Computed values

α-cristobalite SiO2(101) with 4.9 single silanols per nm², reaction O-WCl4* + N2H4 → O-WCl3(NHNH2)* + HCl (co-reactant's ligand exchange; following O-H* + WCl5 → O-WCl4* + HCl; the grafted W is bonded to one O and one OH of the surface), 1.63 nm² cell by transition-state theory on HSE06-D3(BJ)//r2SCAN+rVV10 with a ωB97M-V cluster correction (remark: r2SCAN+rVV10 missed its lab check on barriers; the products lie above the transition state; the saddle may be that of another motion) => log10 of the surface reaction rate constant in s⁻¹, starting from the adsorbed state, at 100 °C -2.9, log10 of the surface reaction rate constant in s⁻¹, starting from the adsorbed state, at 200 °C 0.5, log10 of the surface reaction rate constant in s⁻¹, starting from the adsorbed state, at 300 °C 2.7, log10 of the surface reaction rate constant in s⁻¹, starting from the adsorbed state, at 400 °C 4.2